Simulation summary

| Compound | Symmetry | Case | Functional | Remark | Result |
|---|---|---|---|---|---|
| Pb₃SnSe₃Te | Amm2, orthorhombic | -3% (001) biaxial strain | WC | - | elastic strain energy 18.13 meV atom⁻¹; mean biaxial stress (tension positive) -3.349 GPa |
| NbPt5Zn2 | I4/mmm | -3% biaxial strain in the (001) plane | MACE-MPA-0 (machine-learned potential) | - | elastic strain energy 24.73 meV atom⁻¹; mean biaxial stress (tension positive) -9.283 GPa |
| TiRuRhAl | F-43m | +2.4% biaxial strain in the (110) plane, other dimensions held | HSE06 | - | elastic strain energy 24.14 meV atom⁻¹; mean biaxial stress (tension positive) 12.00 GPa |
| 4H-zinc sulphide | - | +0.5% (112̄0) biaxial strain | PET-MAD-S 1.6 (machine-learned potential) | - | elastic strain energy 0.444 meV atom⁻¹; mean biaxial stress (tension positive) 0.700 GPa |
| bismuth(III) telluride | Fdd2, orthorhombic | -1% (100) biaxial strain | PET-OMat-S (machine-learned potential) | doubtful: it relaxed to a cell whose proportions differ from the given one's by over 8% | elastic strain energy 0.883 meV atom⁻¹; mean biaxial stress (tension positive) -0.320 GPa |
| OI-hafnia | - | +1% [100] uniaxial strain | PBEsol | - | elastic strain energy 1.043 meV atom⁻¹; applied uniaxial stress (σ > 0 for tension) 3.341 GPa |
| TiWMoCo | Imm2, orthorhombic | under uniaxial strain of +1% in the [010] direction, other dimensions fixed | PET-OMat-S (machine-learned potential) | - | elastic strain energy 1.366 meV atom⁻¹; applied uniaxial stress (σ > 0 for tension) 2.943 GPa |
| D019 Fe₃Ge | - | under uniaxial strain of +2.4% in the [0001] direction, other dimensions fixed | PBEsol | doubtful | elastic strain energy 6.796 meV atom⁻¹ |